orthorhombic Th2ZrNbSb2 in Immm, #71 by DFT (r2SCAN) => total magnetic moment per atom 0.00 μB per atom
rhombohedral TiTaN3 in R3c, #161 by DFT (r2SCAN) => total magnetic moment per atom 0.00 μB per atom